First-principles data

a-HfO₂ slab with 6.7 surface OH per nm², inhibitor layer of iodoethane (bound by EtI → C2H5* + I*), 1.19 nm² cell, 0.8 molecules per nm²
functional: r²SCAN+rVV10
remark: one patch of a glass that a learned potential made
mean C–O bond distance between adsorbate and surface: 1.45 angstrom
mean charge of a molecule's largest adsorbed fragment from Bader analysis: 0.56 e
μ_cell(inhibited) − μ_cell(uninhibited), positive for the positive end outward: -0.38 e Å

a-SiO₂ slab with 4.1 surface OH per nm², full inhibitor layer of 1-hexene (bound by BuCHCH2 + H* → C6H13*), 1.45 nm² cell, 3.4 molecules per nm²
functional: r²SCAN+rVV10
remark: one patch of a glass that a learned potential made; the slab has a lower form; this layer may not form
mean C–O bond distance between adsorbate and surface: 1.44 angstrom
mean charge of a molecule's largest adsorbed fragment from Bader analysis: 0.61 e
μ_cell(inhibited) − μ_cell(uninhibited), positive for the positive end outward: 0.86 e Å